Calculated properties

crystal, system, theory, remark, lowest-formation-energy charge state with the Fermi level at the valence band edge of amorphous InGaZn4O7 [e], thermodynamically stable charge state for EF at the a-InGaZn4O7 CBM [e]
V_O–2H complex near the interface of a-Al2O3 on a-InGaZn4O7, 2.2 Å into the amorphous InGaZn4O7 from interface 1, HSE, one site in one model; shallow levels aren't counted; the passivant doesn't stay bonded at the defect; includes a wider rearrangement of the stack, 4, 0.00
"missing O atom with N added, near the boundary of amorphous HfO2 on amorphous InGaZn4O7", 0.2 Å into the amorphous HfO2 from interface 1, HSE, one site in one model; shallow levels aren't counted; includes a wider rearrangement of the stack, 3, -1